First-principles data

RPBE predicts that a gallium adatom on iridium (111) (remark: the same calculation in r2SCAN+rVV10 missed its lab check on metal adatoms) has an adsorption energy relative to the free atom (negative = bound) of -3.152 eV. r²SCAN-D4/SMD//B3LYP-D4 gives the aqueous oxidation of the In-Sb bond of In(OH)2(H2O)-SbH2 (a cluster model of InSb) by H2O2 (3 further explicit waters, etchant at 1 mol/L, multistep oxidation) (remark: this method missed its lab check; includes the metal's uptake of water; the metal may hold too few waters) a G_rel of TS2 (Sb–O formation, In–Sb and O–O scission, H-transfer, 25 °C, zero at isolated reactants) of 37.6 kJ/mol. r²SCAN+rVV10 gives a neutral Sn atom on Si's site in clean Si(001)-(2×1) under +3.0% biaxial strain (in-plane supercell area 2.51 nm²) an average Sn–host bond length for Sn in the sixth atomic layer of 2.56 Å and an average Sn–host bond length, ninth atomic layer of 2.56 Å. transition-state theory on PBEsol with r²SCAN+rVV10's prefactor predicts that a single Si atom adsorbed on monolayer MoTe2 (remark: the same calculation in r2SCAN+rVV10 missed its lab check on barriers; assumes that the spin changes freely along the path; functionals disagree on its spin) has a rate constant k_hop(25 °C) per path, easiest direction of 9.3e+09 s⁻¹ and a rate constant k_hop(100 °C) per path, easiest direction of 2.2e+10 s⁻¹. PBEsol gives Cu diffusion in bulk fcc Rh (remark: the same calculation in r2SCAN missed its lab check) a Cu–V pair migration energy (Rh sites) of 1.76 eV. r²SCAN with half a core hole predicts that an O atom (of a hydroxyl; neighbours Zn at 1.95 Å (which has 4 O), Zn at 2.07 Å (4 O), Zn at 2.17 Å (4 O); H at 1.011 Å; 1.01 Å from the defect) at interstitial H (charge +1; as a hydroxyl; nearest metals Zn at 2.3 Å, Zn at 2.4 Å, Zn at 2.8 Å, Zn at 2.8 Å and Zn at 2.8 Å) in amorphous In-Zn-O with In:Zn = 1:5 (smeared by 1 eV, energy axis anchored to the peak position measured for ZnO) (remark: not checked against measurements; a learned potential made the glass) has an O K-edge absorption intensity at the top of peak 1 of 2 (as a cross section) of 1.04 Mb and a maximum cross-section σ_max of O K-edge absorption peak 2 of 2 of 1.28 Mb. r2SCAN predicts that helium trapped by the aluminum vacancy in Ru2Al3 [I4/mmm, #139] (lowest-energy Al site, He coordinated by 9 Al and 5 Ru) (remark: rough, from a coarse k-mesh) has an Ω_rel of -1.6 Å3. PBE0-D3(BJ)/SMD//B3LYP-D4 with no outer waters predicts that the substitution of C2H4NO2⁻ for H2O in aqueous [Ti(H2O)6]³⁺ to form [Ti(C2H5NO2)(OH)(H2O)4]²⁺ (ligand, in any protonation state: glycinate) (remark: the same calculation in ωB97M-V/SMD missed its lab check; the method's mean absolute error on like measurements is 10.0 log units) has a log₁₀ K_bind (25 °C) of 23.2.